Computed values

Task: estimate the r2SCAN meta-GGA result for Cu₂GaBSe₂S₂ [Ama2, No. 40].
Answer: mean distance from S to its nearest neighbour 1.979 Å

Q: What does r²SCAN+rVV10 give for ordered In₀.₅Al₀.₅Se₀.₃₇₅S₀.₆₂₅ [Pm, No. 6]?
A: The mean distance from S to its nearest neighbour is 2.227 Å and the mean distance from Se to its nearest neighbour is 2.378 Å.

Q: What does HSE06 hybrid DFT give for Cu4C4N4SeS3 [Cm]?
A: The mean distance from S to its nearest neighbour is 1.657 Å and the mean distance from Se to its nearest neighbour is 1.815 Å.

Task: estimate the HSE06 hybrid DFT result for KYSiSe3S [P21].
Answer: mean distance from S to its nearest neighbour 2.123 Å and mean distance from Se to its nearest neighbour 2.257 Å

Task: estimate the HSE06 hybrid DFT result for Ba₂CaB₂S₆ [C2/m, No. 12].
Answer: mean distance from S to its nearest neighbour 1.812 Å

Task: estimate the r2SCAN meta-GGA result for Sr2CuSO2 [Immm].
Answer: mean distance from S to its nearest neighbour 2.172 Å

Q: What does GGA-PBEsol give for Cs₄IrS₂O₂ [P1̄, No. 2]?
A: The mean distance from S to its nearest neighbour is 2.420 Å.

Q: What does r²SCAN+rVV10 give for Pb2Sn6Se5S3 [Cm]?
A: The mean distance from S to its nearest neighbour is 2.630 Å and the mean distance from Se to its nearest neighbour is 2.727 Å.